## intermetallic PdAu in No. 166, neutral Pd vacancy defect (Vac_{Pd}), 32-site supercell
r2SCAN results
remark: doubtful
DOS within ~0.4 eV of EF: 0.603 states/eV per atom

## CaF2-type cobalt disilicide, neutral Si vacancy defect (Vac_{Si}), 24-site supercell
PBEsol results
DOS within ~0.4 eV of EF: 0.457 states/eV per atom

## WNbSe₂Te₂ in No. 156, Bi-on-Nb substitution (Bi_{Nb}), 1 of 4 replaced
PBE+rVV10L results
DOS within ~0.4 eV of EF: 0.382 states/eV per atom

## ordered Ge₀.₇₅Sn₀.₂₅ in No. 156, neutral Sn vacancy defect (Vac_{Sn}) (site 2 of 2), 32-site supercell
AM05 results
DOS within ~0.4 eV of EF: 0.252 states/eV per atom